First-principles data

With PET-MAD-S 1.6 (machine-learned potential), we obtain for a neutral N monovacancy (V<sub>N</sub>) (next to 3 Nb and 3 W) in CN<sub>2</sub>Nb<sub>2</sub>W (P3m1) (24-atom cell, from the pure elements) an E<sub>form</sub> of 2.83 eV. Calculations on a neutral Zr antisite on the Ta site (Zr<sub>Ta</sub>) in C<sub>3</sub>TaZr<sub>2</sub> (P-3m1) (24-atom cell) with DFT-PBEsol yield an average DOS within approximately ±0.4 eV of the Fermi level of 0.228 states/eV per atom. With mBJ, we obtain for substitutional Bi on the Sn site (Bi<sub>Sn</sub>) in O<sub>4</sub>SiSn (Cmmm) (1 in 4) (remark: doubtful) a cell spin magnetic moment of 0.500 μB and a maximum spin magnetic moment on a single atom of 0.108 μB. Calculations on the (100) surface of theta-Al2O3 (C2/m) (11.5 Å film) with HSEsol yield an electron affinity of 2.13 eV. Experiment gives Al2O3 (phase not stated) an electron affinity of 1.92 eV. Calculations on a two-dimensional structure of InSe (R3m) (1 layer) with optB86b-vdW (remark: doubtful: it includes the strain energy of another functional's geometry) yield a formation energy of -0.41 eV atom⁻¹. With DFT-PBEsol, we obtain for Li9PN2 (R-3m) an atomic volume of 13.5 Å^3/atom. With PBE+D3(BJ), we obtain for substitutional C on the N site (C<sub>N</sub>) (site 1 of 4) in AlGa<sub>5</sub>N<sub>4</sub>P<sub>2</sub> (Cm) (12.5% C) a theoretical E<sub>gap</sub> (HOMO-LUMO) of 0.000 eV. With PBE+D3(BJ), we obtain for a sheet of Ni2STe (R3m) (2 layers) an average DOS within approximately ±0.2 eV of the Fermi level of 0.618 states/eV per atom. Calculations on Ba<sub>4</sub>BiSb<sub>3</sub>Zn<sub>2</sub> (Cm) with DFT-PBE yield a formation energy of -0.84 eV atom⁻¹. With PET-OMat-S (machine-learned potential), we obtain for IrO<sub>5</sub>W (Pm) an atomic volume of 13.6 Å^3/atom. With r2SCAN+rVV10, we obtain for a (11-20) film of As (about 10 Å thick, with Sb for the outermost As) a VBM depth below vacuum of 4.04 eV. With DFT-PBEsol, we obtain for substitutional Sr on the Cs site (Sr<sub>Cs</sub>) in CsH<sub>2</sub>K (R-3m) (1 in 7) a lattice parameter a of 4.169 Å, a cell parameter along the c axis of 20.40 Å, an average bond length at the dopant site (6 nearest neighbors) of 2.529 Å and a ΔV/V (per-atom volumes) of -2.032 %. With DFT-PBE, we obtain for rock-salt InN(001) (11.6 Å film) (remark: doubtful) an average DOS within approximately ±0.2 eV of the Fermi level of 0.066 states/eV per atom. Calculations on In<sub>2</sub>PSb(11-20) (P3m1) (6.7 Å film) with PET-OMat-S+D3(BJ) (machine-learned potential) yield a surface energy per unit area of 0.54 J m-2. With DFT-PBEsol, we obtain for Al<sub>2</sub>CoCu<sub>3</sub>(11-20) (R-3m) (3.9 Å film) an average nearest-neighbour interatomic distance of 2.403 Å, a film thickness t from the outermost nuclear positions of 2.364 Å and a shortest interatomic distance of 2.379 Å. With DFT-PBEsol, we obtain for C<sub>5</sub>Hf<sub>4</sub>Zr (Immm) a formation energy of -1.00 eV atom⁻¹. Calculations on Cu3Au-type Pt<sub>3</sub>Zn(111) (4.5 Å film) with DFT-PBE yield an average DOS within approximately ±0.2 eV of the Fermi level of 1.147 states/eV per atom. With DFT-PBE, we obtain for TlSe-type InSe<sub>2</sub>Tl(101) (10.4 Å film) an electron affinity of 3.53 eV. With DFT (LDA), we obtain for α-cristobalite-like CO<sub>2</sub>(100) (8.1 Å film) (remark: doubtful: it includes the strain energy of another functional's geometry) a surface energy per unit area of 0.51 J m-2. With DFT-r2SCAN, we obtain for a neutral Sc monovacancy (V<sub>Sc</sub>) (site 2 of 2) in GaO<sub>6</sub>Sc<sub>3</sub> (R-3) (40-atom cell) a theoretical widest band gap in the vicinity of the Fermi level of 3.789 eV and a theoretical E<sub>gap</sub> (HOMO-LUMO) of 0.599 eV. Calculations on the (100) surface of VWSi4 (Cmmm) (11.2 Å film) with DFT (LDA) (remark: doubtful: it includes the strain energy of another functional's geometry) yield a surface energy per unit area of 2.51 J m-2. Calculations on the (010) surface of TaNb3O8 (Cmmm) (10.5 Å film) with RPBE yield an average DOS within approximately ±0.2 eV of the Fermi level of 0.440 states/eV per atom. Calculations on NNbO(100) (I4<sub>1</sub>md) (7.8 Å film) with DFT-PBEsol yield a VBM depth below vacuum of 6.41 eV. With HSE06@PBE, we obtain for In2AlGaS6 (R3) a theoretical widest band gap in the vicinity of the Fermi level of 1.591 eV and a theoretical E<sub>gap</sub> (HOMO-LUMO) of 1.591 eV. With PBE+D3(BJ), we obtain for a sheet of HfZrSe2Te2 (Pm) (2 layers) (remark: doubtful) a work function Φ of 4.90 eV. Calculations on O<sub>5</sub>TaV(010) (P2<sub>1</sub>/m) (5.6 Å film) with DFT-PBEsol yield a VBM depth below vacuum of 6.93 eV. With SCAN, we obtain for Ti substituting for Zr in C15 ZrMo2 (Fd-3m) (1 in 8) (remark: doubtful: it includes the strain energy of another functional's geometry) an energy of substitution of 0.46 eV. With DFT-PBE, we obtain for Al<sub>2</sub>As<sub>2</sub>In<sub>3</sub>P<sub>3</sub> (R3m) an electron effective mass m* of 0.06 m0. Calculations on substitutional Bi on the Se site (Bi<sub>Se</sub>) in a sheet of GaSe (1 in 18) with DFT-PBE yield a lattice parameter a of 3.821 Å, a thickness t measured between outermost atomic centres of 5.413 Å, an average bond length at the dopant site (3 nearest neighbors) of 2.787 Å and a relative change in area per atom of 0.219 %. Calculations on a thin film exposing the (11-20) face of AlN (about 11 Å thick, with In for the outermost Al) with HSE06@PBE yield an electron affinity of 3.68 eV. Calculations on HfN<sub>2</sub>Zr (P4/mmm) with DFT-PBE yield an atomic volume of 11.9 Å^3/atom. With rSCAN, we obtain for the (11-20) surface of Al2AsP (P3m1) (3.9 Å film) (remark: doubtful: it includes the strain energy of another functional's geometry) a surface energy per unit area of 0.71 J m-2.